CH3NH adsorbed on Si-terminated ZrSi2(021) (axes c < a < b) by r2SCAN+rVV10//rev-vdW-DF2 (remark: the same calculation in rev-vdW-DF2 missed its lab check) => reaction energy to form it from the gases CH4, NH3 and H2 -0.58 eV
amorphous In-Ga-Zn oxide (In:Ga:Zn = 4:1:1), In atom (bonded to 6 O at 2.12 to 2.25 Å), defect-free, quenched sample 4 by HSE06 on r2SCAN geometries (remark: such values missed their lab check, which had only other elements; a learned potential made the glass) => ¹¹⁵In quadrupole coupling C_Q (eQV_zz/h) 113 MHz
clean Mo(110), reaction Mo(NtBu)2(NMe2)2 → Mo(NtBu)2(NMe2)* + NMe2* (Mo(NtBu)2(NMe2)2 = bis(tert-butylimido)bis(dimethylamido)molybdenum) at a full inhibitor layer of butylphosphonic acid (bound by BuPO3H2 → PC4H10O3* + ½ H2; 5.9 per nm²), 1.54 nm² cell, gas at 10 Pa by transition-state theory on rev-vdW-DF2//r2SCAN+rVV10 (remark: not checked against measurements; a structure isn't fully relaxed; a surface atom is drawn up, over an unknown barrier; an inhibitor lifts off the surface, over an unknown barrier; from a constrained structure, not a true saddle; includes a rearrangement of the surface; its electronic state is in doubt; the inhibitors move aside, over an unknown barrier; with estimated vibrations) => Arrhenius E_a of the reaction from the adsorbed state at 250 °C 4.49 eV, base-10 logarithm of the unimolecular rate constant from the adsorbed state in s⁻¹ at 250 °C -34.8, log10 of the reactive sticking coefficient at 250 °C -50.6
Si-rich a-SiN:H with 13 at.% H (Si52N56H16 model), reaction Si-N + HF → Si-F + H-N of one molecule with one Si-N bond, at one 1.75 Å bond picked for a low transition state, with the attacked Si bonded to 3 N and 1 Si, and the leaving N to 3 Si at angles of 113° and 116° to the bond by r2SCAN+rVV10 (remark: the glass is a bond-switching model; rough, as the saddle's unstable mode wasn't resolved; the attacked bond doesn't fully break) => ZPE correction to the TS energy (relative to the gas-phase molecule and the empty glass) -0.01 eV
low-density a-InGaZnO4 model with ρ = 5.53 g·cm⁻³, O atom (bonded to 2 In and 2 Zn; 3.48 Å from the defect) at interstitial H (charge -1; as H on metal; nearest metals In at 1.8 Å, In at 2.0 Å, In at 3.3 Å, Zn at 3.4 Å and Ga at 3.4 Å) by HSE06 on r2SCAN geometries (remark: such values missed their lab check; a learned potential made the glass; usually not the lowest form at this charge) => nuclear quadrupole coupling constant C_Q of ¹⁷O 3.67 MHz
amorphous Si3N4 with 4.3×10¹⁴ cm⁻² NH2 and 4.3×10¹⁴ cm⁻² NH, tricarbonyl(1,3-cyclohexadiene)ruthenium adsorbed on a full inhibitor layer of acetylacetone (enol) (bound by Hacac + NH2* → C5H7O2* + NH3; 3.4 per nm²), 1.16 nm² cell, gas at 10 Pa by transition-state theory on HSE06-D3(BJ)//r2SCAN+rVV10 (remark: not checked against measurements; one patch of a glass that a learned potential made; the slab has a lower form; with estimated vibrations) => log10 of the equilibrium fractional coverage of the molecular (non-dissociated) precursor state at 250 °C, ignoring its reactions -9.0
a-In–Ga–Zn–O with cation ratio In:Ga:Zn = 3:1:2, O atom (bonded to 1 In and 2 Zn; 2.60 Å from the defect) at an O vacancy (charge +2; the missing O was bonded to 2 In and 2 Zn; nearest metals Zn at 1.9 Å, In at 2.2 Å, In at 2.3 Å, Zn at 2.5 Å and In at 3.6 Å) by LAK on r2SCAN geometries (remark: such values missed their lab check; a learned potential made the glass) => nuclear quadrupole coupling constant C_Q of ¹⁷O 2.51 MHz
Ta(N(CH3)2)4(NH3) adsorbed on N-terminated ε-TaN(10-11) by rev-vdW-DF2 (remark: this method missed its lab check; some starts fell apart, so it may be short-lived) => energy of formation from Ta(s), CH4(g), NH3(g) and H2(g) 3.33 eV